crystal; symmetry; case; functional; remark; result
lanthanum hafnium niobium oxide LaHfNbO6; P-31c; under biaxial strain of -1% in the (0001) plane; hybrid DFT (HSE06); -; computed bandgap 5.45 eV
Pb2SnCl6; R-3m; -; vdW-DF3-opt1; without LO-TO splitting; top zone-centre optical mode 201 cm⁻¹
In3GaAlN5; R3m; -1.5% biaxial strain in the (10-10) plane; B3LYP; -; computed bandgap 1.64 eV
Ca-Rh compound Ca2Rh; Fm-3m; -; DFT (LDA); -; "DOS within ~0.2 eV of E_F 0.793 states/eV per atom; mean magnitude of the group velocity on the Fermi surface 3.831 10⁵ m/s"